First-principles data

* monoclinic hafnium oxide in P2_1/c, No. 14, interstitial Hf, net spin 0 μB at charge 0 and 1 μB at charge -1: HSE06 (remark: from an extrapolated curve; such values missed their lab check) lattice relaxation energy in charge state -1, starting from the relaxed structure of charge state 0 0.86 eV, Huang–Rhys factor S for relaxation in charge state -1 from the geometry of charge state 0 38
* beta-silicon nitride, Au at the Si position, net spin 1 μB at charge -2 and 0 μB at charge -3: HISS (remark: such values missed their lab check) lattice relaxation energy in charge state -2, starting from the relaxed structure of charge state -3 1.08 eV, Huang–Rhys factor S for relaxation in charge state -2 from the geometry of charge state -3 59, 1D effective phonon energy ħΩ, charge -2, -2/-3 CCD 15 meV, lattice relaxation energy in charge state -3, starting from the relaxed structure of charge state -2 0.84 eV, Huang–Rhys factor S for relaxation in charge state -3 from the geometry of charge state -2 50, 1D effective phonon energy ħΩ, charge -3, -2/-3 CCD 13 meV
* IGZO in P2/m, No. 10, In vacancy defect, with its cations ordered, on the In site with 6 O neighbours at a mean 2.19 Å, net spin 1 μB at charge -2 and 0 μB at charge -3: r²SCAN (remark: from an extrapolated curve; such values missed their lab check) lattice relaxation energy in charge state -2, starting from the relaxed structure of charge state -3 0.34 eV, Huang–Rhys factor S for relaxation in charge state -2 from the geometry of charge state -3 6.6
* 4H-SiC in P63mc, Mo on Si's site, on the quasi-cubic site of Si, net spin 0 μB at charge +2 and 1 μB at charge +1: r²SCAN (remark: such values missed their lab check) lattice relaxation energy in charge state +2, starting from the relaxed structure of charge state +1 0.30 eV, Huang–Rhys factor S for relaxation in charge state +2 from the geometry of charge state +1 3.6, 1D effective phonon energy ħΩ, charge +2, +2/+1 CCD 73 meV, lattice relaxation energy in charge state +1, starting from the relaxed structure of charge state +2 0.30 eV, Huang–Rhys factor S for relaxation in charge state +1 from the geometry of charge state +2 3.6, 1D effective phonon energy ħΩ, charge +1, +2/+1 CCD 73 meV
* alpha-quartz silica in P3_221, No. 154, Re at the Si position, net spin 4 μB at charge -1 and 3 μB at charge -2, in a metastable form at charge -1: HSE06 (remark: a lower electronic state was found; such values missed their lab check) lattice relaxation energy in charge state -1, starting from the relaxed structure of charge state -2 3.06 eV, lattice relaxation energy in charge state -2, starting from the relaxed structure of charge state -1 2.60 eV
* diamond cubic Si in Fd-3m, vacancy of Si next to interstitial Cl, net spin 0 μB at charge +1 and 1 μB at charge 0: DD-r2SCAN (remark: may be a broken-symmetry spin state; such values missed their lab check) lattice relaxation energy in charge state +1, starting from the relaxed structure of charge state 0 0.18 eV, Huang–Rhys factor S for relaxation in charge state +1 from the geometry of charge state 0 9.9, 1D effective phonon energy ħΩ, charge +1, +1/0 CCD 18 meV, lattice relaxation energy in charge state 0, starting from the relaxed structure of charge state +1 0.15 eV, Huang–Rhys factor S for relaxation in charge state 0 from the geometry of charge state +1 8.0, 1D effective phonon energy ħΩ, charge 0, +1/0 CCD 18 meV
* α-Al2O3 in R-3c, Ca on Al's site, net spin 2 μB at charge +1 and 1 μB at charge 0: HISS (remark: such values missed their lab check) lattice relaxation energy in charge state +1, starting from the relaxed structure of charge state 0 1.39 eV, Huang–Rhys factor S for relaxation in charge state +1 from the geometry of charge state 0 21, 1D effective phonon energy ħΩ, charge +1, +1/0 CCD 57 meV, lattice relaxation energy in charge state 0, starting from the relaxed structure of charge state +1 1.90 eV, Huang–Rhys factor S for relaxation in charge state 0 from the geometry of charge state +1 27, 1D effective phonon energy ħΩ, charge 0, +1/0 CCD 66 meV
* alpha-gallium nitride, Os at the Ga position, net spin 0 μB at charge +1 and 1 μB at charge 0: r²SCAN (remark: one charge would lose its carrier to a band; from an extrapolated curve; such values missed their lab check) lattice relaxation energy in charge state 0, starting from the relaxed structure of charge state +1 0.49 eV, Huang–Rhys factor S for relaxation in charge state 0 from the geometry of charge state +1 19
* monoclinic zirconia, Si at the Zr position, net spin 0 μB at charge 0 and 1 μB at charge -1, in a metastable form at charge 0: HSE06 (remark: such values missed their lab check) lattice relaxation energy in charge state 0, starting from the relaxed structure of charge state -1 1.98 eV, Huang–Rhys factor S for relaxation in charge state 0 from the geometry of charge state -1 42, 1D effective phonon energy ħΩ, charge 0, 0/-1 CCD 44 meV, 1D effective phonon energy ħΩ, charge -1, 0/-1 CCD 26 meV
* zinc-blende GaAs in F-43m, Pt on Ga's site, net spin 0 μB at charge -1 and 1 μB at charge -2: HSE06 (remark: the spin is unsure; a lower electronic state was found; such values missed their lab check) lattice relaxation energy in charge state -1, starting from the relaxed structure of charge state -2 0.25 eV, Huang–Rhys factor S for relaxation in charge state -1 from the geometry of charge state -2 24, 1D effective phonon energy ħΩ, charge -1, -1/-2 CCD 10 meV, lattice relaxation energy in charge state -2, starting from the relaxed structure of charge state -1 0.18 eV, Huang–Rhys factor S for relaxation in charge state -2 from the geometry of charge state -1 22, 1D effective phonon energy ħΩ, charge -2, -1/-2 CCD 7 meV